formula; symmetry; case; method; result
rock-salt ZrN; -; ε_biax = -2.4% in the (111) plane, all other strains zero; HSE; "near-Fermi-level density of states (DOS, window half-width ≈ 0.2 eV) 0.265 states/eV per atom; average Fermi velocity 12.13 10⁵ m/s; E_strained − E_unstrained 27.53 meV atom⁻¹; average in-plane normal stress (+ tensile, − compressive) -16.57 GPa"
IrPd3; Pm-3m; -; WC; "near-Fermi-level density of states (DOS, window half-width ≈ 0.2 eV) 1.463 states/eV per atom; average Fermi velocity 3.513 10⁵ m/s"